Computed values

Crystal; Space group; Method; Remark; Energy of mixing from LaF3 and LaH3 in the P63/mmc structure [meV/atom]
hexagonal LaH2F; P63mc; RPA@r²SCAN; -; 51.73
monoclinic La4H3F9; Cm; hybrid DFT (HSE06); doubtful: the cell and its end members may not have kept one structure; 32.04